[DFT-r2SCAN] tetragonal chromium monoboride: volumetric mass density = 6.33 g cm⁻³, formation energy ΔEcp relative to the most competing phases = -60 meV per atom, E_coh per atom = 5.26 eV atom⁻¹, DOS at the Fermi level = 0.47 per eV per atom; vs observed: density = 6200 kg/m³ (tetragonal)
[DFT-r2SCAN] Li2HgSiO4 in I-42m, no. 121: volumetric mass density = 5.74 g cm⁻³, formation energy ΔEcp relative to the most competing phases = 21 meV per atom, E_coh per atom = 4.57 eV atom⁻¹
[DFT-PBEsol] Co2(AsO4)Cl in P21/m: volumetric mass density = 4.52 g cm⁻³, formation energy ΔEcp relative to the most competing phases = 175 meV per atom
[r2SCAN+U] FeTa2S6 in P1, no. 1: volumetric mass density = 5.32 g cm⁻³
[DFT-r2SCAN] Ba5SiO4Cl6 in C2/c, no. 15: volumetric mass density = 4.12 g cm⁻³, formation energy ΔEcp relative to the most competing phases = -9 meV per atom, E_coh per atom = 5.22 eV atom⁻¹
[DFT-r2SCAN] La3Ni2In3 in C2/m, no. 12: volumetric mass density = 7.30 g cm⁻³, formation energy ΔEcp relative to the most competing phases = 23 meV per atom, E_coh per atom = 4.09 eV atom⁻¹, DOS at the Fermi level = 0.61 per eV per atom
[DFT-r2SCAN] C4H4N8 in P2_1/c, no. 14: volumetric mass density = 1.56 g cm⁻³, formation energy ΔEcp relative to the most competing phases = 279 meV per atom, E_coh per atom = 4.73 eV atom⁻¹
[DFT-r2SCAN] Hf2AlSi in Amm2, no. 38: volumetric mass density = 9.52 g cm⁻³, formation energy ΔEcp relative to the most competing phases = 51 meV per atom, E_coh per atom = 5.91 eV atom⁻¹, DOS at the Fermi level = 0.47 per eV per atom
[DFT-r2SCAN] AgMgGaTe3 in Cm, no. 8: volumetric mass density = 5.08 g cm⁻³, formation energy ΔEcp relative to the most competing phases = 29 meV per atom, E_coh per atom = 2.92 eV atom⁻¹
[r2SCAN+rVV10] AgGaGeTe4 in I-4, no. 82: volumetric mass density = 5.86 g cm⁻³, formation energy ΔEcp relative to the most competing phases = -11 meV per atom, E_coh per atom = 3.10 eV atom⁻¹
[DFT-HSE06] Hf15SiO32 in P1: volumetric mass density = 9.73 g cm⁻³, formation energy ΔEcp relative to the most competing phases = 53 meV per atom
[r2SCAN+rVV10] orthorhombic tellurium hexafluoride: volumetric mass density = 4.17 g cm⁻³, formation energy ΔEcp relative to the most competing phases = -575 meV per atom, E_coh per atom = 3.34 eV atom⁻¹; vs observed: TeF6 (phase not stated): density = 4.006 g/cm³ (82 K, solidified gas)
[DFT-r2SCAN] Au2ZnGa2 in P-3m1, no. 164: volumetric mass density = 11.15 g cm⁻³, formation energy ΔEcp relative to the most competing phases = 61 meV per atom, E_coh per atom = 2.97 eV atom⁻¹, DOS at the Fermi level = 0.24 per eV per atom
[DFT-r2SCAN] ilmenite cadmium metastannate in R-3, no. 148: volumetric mass density = 7.13 g cm⁻³, formation energy ΔEcp relative to the most competing phases = 1 meV per atom, E_coh per atom = 4.21 eV atom⁻¹; vs observed: CdSnO3 (perovskite type, Pnma): density = 7.615 g/cm³ (X-ray cell volume)
[DFT-r2SCAN] ZnHfN2 in P3m1, no. 156: volumetric mass density = 9.37 g cm⁻³, formation energy ΔEcp relative to the most competing phases = -69 meV per atom, E_coh per atom = 5.53 eV atom⁻¹
[DFT-r2SCAN] RbAlSiO4 in Pna21: volumetric mass density = 3.16 g cm⁻³, formation energy ΔEcp relative to the most competing phases = -49 meV per atom, E_coh per atom = 5.93 eV atom⁻¹; vs observed: density = 3.14 g/cm³